DFT results

PBEsol run on orthorhombic molybdenum iridium germanide MoIrGe (Imma) (remark: without LO-TO splitting) finished: highest optical phonon frequency at Γ = 260 cm-1
BEEF-vdW run on cubic intermetallic TiNiCuAl (F4̄3m), under 8 GPa pressure finished: average volume per atom = 12.7 A^3/atom